DFT results

HgZnTe2 (I-42d, tetragonal), start: r²SCAN, carriers: electrons / G₀W₀@r2SCAN / smallest principal electron effective mass (G₀W₀) 0.07 m_0 / electron effective mass m* from one-shot GW along the axis of largest mass 0.07 m_0 / assured electron DOS mass m_de from one-shot GW 0.06 m_0 / G0W0 Fermi surface complexity factor for electrons 0.9 / assured electron complexity factor (G0W0) 0.9
BaCeN2 (R-3m, rhombohedral), start: r²SCAN, carriers: electrons / G₀W₀@r2SCAN / smallest principal electron effective mass (G₀W₀) 0.27 m_0 / electron effective mass m* from one-shot GW along the axis of largest mass 0.32 m_0 / assured electron DOS mass m_de from one-shot GW 0.68 m_0 / G0W0 Fermi surface complexity factor for electrons 3.7 / assured electron complexity factor (G0W0) 3.7
ZnIn3As3Te (R3m, rhombohedral), start: r²SCAN, carriers: electrons / G₀W₀@r2SCAN / smallest principal electron effective mass (G₀W₀) 0.05 m_0 / electron effective mass m* from one-shot GW along the axis of largest mass 0.06 m_0 / assured electron DOS mass m_de from one-shot GW 0.05 m_0 / G0W0 Fermi surface complexity factor for electrons 0.9 / assured electron complexity factor (G0W0) 0.9
TlYSe4 (I4/mcm, tetragonal), start: r²SCAN, carriers: electrons / G₀W₀@r2SCAN / smallest principal electron effective mass (G₀W₀) 0.31 m_0 / electron effective mass m* from one-shot GW along the axis of largest mass 1.32 m_0 / assured electron DOS mass m_de from one-shot GW 1.61 m_0 / G0W0 Fermi surface complexity factor for electrons 7.5 / assured electron complexity factor (G0W0) 7.5
inverse spinel Mg2SnO4 (Imma), start: r²SCAN, carriers: electrons / G₀W₀@r2SCAN / smallest principal electron effective mass (G₀W₀) 0.31 m_0 / electron effective mass m* from one-shot GW along the axis of largest mass 0.36 m_0 / assured electron DOS mass m_de from one-shot GW 0.33 m_0 / G0W0 Fermi surface complexity factor for electrons 1 / assured electron complexity factor (G0W0) 1
3C-SiC, start: r²SCAN, carriers: electrons / G₀W₀@r2SCAN / smallest principal electron effective mass (G₀W₀) 0.29 m_0 / electron effective mass m* from one-shot GW along the axis of largest mass 0.29 m_0 / conduction-band density of states mass from G₀W₀ 0.67 m_0 / assured electron DOS mass m_de from one-shot GW 0.67 m_0 / G0W0 Fermi surface complexity factor for electrons 3.5 / assured electron complexity factor (G0W0) 3.5
Hg2GeTe4 (Pc, monoclinic), start: r²SCAN, carriers: electrons / G₀W₀@r2SCAN / smallest principal electron effective mass (G₀W₀) 0.08 m_0 / electron effective mass m* from one-shot GW along the axis of largest mass 0.10 m_0 / assured electron DOS mass m_de from one-shot GW 0.08 m_0 / G0W0 Fermi surface complexity factor for electrons 0.9 / assured electron complexity factor (G0W0) 0.9
Ga2GeSe (Pna21), start: r²SCAN, carriers: electrons / G₀W₀@r2SCAN / smallest principal electron effective mass (G₀W₀) 0.06 m_0 / electron effective mass m* from one-shot GW along the axis of largest mass 0.08 m_0 / assured electron DOS mass m_de from one-shot GW 0.07 m_0 / G0W0 Fermi surface complexity factor for electrons 0.9 / assured electron complexity factor (G0W0) 0.9
NaSc2AsS2 (R3m), start: r²SCAN, carriers: electrons / G₀W₀@r2SCAN / smallest principal electron effective mass (G₀W₀) 0.39 m_0 / electron effective mass m* from one-shot GW along the axis of largest mass 3.33 m_0 / assured electron DOS mass m_de from one-shot GW 2.04 m_0 / G0W0 Fermi surface complexity factor for electrons 7.1 / assured electron complexity factor (G0W0) 7.1
c-Zr3N4 (I-43d), start: r²SCAN, carriers: electrons / G₀W₀@r2SCAN / smallest principal electron effective mass (G₀W₀) 0.43 m_0 / electron effective mass m* from one-shot GW along the axis of largest mass 0.43 m_0 / assured electron DOS mass m_de from one-shot GW 0.68 m_0 / G0W0 Fermi surface complexity factor for electrons 1.9 / assured electron complexity factor (G0W0) 1.9
TlYTe4 (I4/mcm, tetragonal), start: r²SCAN, carriers: electrons / G₀W₀@r2SCAN / smallest principal electron effective mass (G₀W₀) 0.29 m_0 / electron effective mass m* from one-shot GW along the axis of largest mass 1.37 m_0 / assured electron DOS mass m_de from one-shot GW 1.60 m_0 / G0W0 Fermi surface complexity factor for electrons 8.1 / assured electron complexity factor (G0W0) 8.1